Calculated properties

[r²SCAN+rVV10] free-standing (101) slab of polar orthorhombic (Pca21) ZrO2 with 8 cation layers, bulk P along [001], NH-substituted surfaces (1 O replaced per 37 Å² on each) (remark: not checked against measurements; it may have no barrier to the lower form; sensitive to the arrangement of H; only metastable; the k-mesh can miss a band edge): electron affinity (EA) based on the bulk conduction band edge, on the face with positive polarisation charge = 1.05 eV, E_vac − E_CBM(bulk) at the negative polar face = 3.32 eV
[r²SCAN+rVV10] amorphous SiO2 with 4.1 OH/nm², reaction O-H* + (O)2Zr(NMe2)2* → (O)3Zr(NMe2)* + HNMe2 (later ligand exchange; following O-H* + Zr(NMe2)4 → O-Zr(NMe2)3* + HNMe2 and then O-H* + O-Zr(NMe2)3* → (O)2Zr(NMe2)2* + HNMe2; the grafted Zr is bonded to two O of the surface), cell cross-section 1.45 nm² parallel to the surface (remark: may be largely strain; one patch of a glass that a learned potential made): ZPE correction to the reaction energy, with separated products as the final state = 0.01 eV
[r2SCAN] alpha-GaN, complex formed by a boron atom occupying a gallium lattice site and an interstitial hydrogen atom, charge +1, Cs symmetry, local vibrational mode: the 8th highest of 13, mostly of atoms other than the defect's H and B, in a phonon gap (remark: its lab check passed, but had no case like this): ν_harm = 500 1/cm, harmonic LVM frequency ω after D-for-H substitution at the defect = 492 1/cm, harmonic local-mode frequency with boron-10 substituted for the defect's boron-11 atom = 500 1/cm, mode wavenumber in the harmonic approximation (one N 1.01 Å from the defect's H labelled as ¹⁵N rather than ¹⁴N) = 494 1/cm
[ωB97M-V//ωB97X-D3(BJ)] gaseous Cl2, name: chlorine: Cl 3p character of the vertically ionized orbital = 100 %, root-mean-square orbital radius r_rms of the electron removed by vertical ionization = 1.5 angstrom
[optB88-vdW//PBE0-D3(BJ)] gas-phase reaction Al(CH3CH(CH3)O)(C2H5)2 → Al(C2H5)2(CH3) + CH3CHO (remark: not checked against measurements): molar enthalpy of reaction at 298 K = 171.6 kJ/mol
[HISS] defect complex of an oxygen vacancy and an added hydrogen atom near the a-SiO2/a-InGaZnO4 heterointerface (model 2), z = 1.7 Å into amorphous SiO2, with z = 0 at interface 1 (remark: one site in one model; the passivant doesn't stay bonded at the defect; includes a wider rearrangement of the stack; an unsure charge correction; its depth differs with its charge; the same calculation in HSE06 missed its lab check): Fermi level above the amorphous InGaZnO4 VBM at which charge states +3 and -1 have equal formation energy = 3.05 eV
[transition-state theory on ωB97M-V//r²SCAN+rVV10] native oxide of tungsten, modeled as amorphous WO3 with 4.1 OH per nm², reaction [C4H12NSi]H* + MoO2Cl2 → [C4H12NSi]MoO2Cl* + HCl at a full inhibitor layer of bis(dimethylamino)dimethylsilane (bound by SiMe2(NMe2)2 + 2 H* → SiC4H13N* + C2H7N; 2.0 per nm²), supercell area 1.46 nm², p_gas = 10 Pa (remark: not checked against measurements; a product has no bond to the surface, and might desorb; one patch of a glass that a learned potential made; other bonds change too; the reference layer relaxed to a lower form; with estimated vibrations): kB T² d ln k_des/dT for the gaseous product at 400 °C = 0.32 eV, log10 k_des (k_des in s⁻¹) for the gaseous product at 400 °C = 13.1
[r2SCAN] a-InGaZnO (In:Ga:Zn = 3:1:1), O atom (bonded to 4 In; 3.93 Å from the defect) at interstitial H (charge -1; as H on metal; nearest metals In at 1.8 Å, In at 2.2 Å, Ga at 2.9 Å, In at 3.0 Å and Zn at 3.7 Å) (remark: such values missed their lab check; a learned potential made the glass; usually not the lowest form at this charge; includes a lasting rearrangement of the glass): ¹⁷O NMR quadrupolar coupling parameter C_Q = 1.49 MHz, EFG asymmetry parameter η = 0.83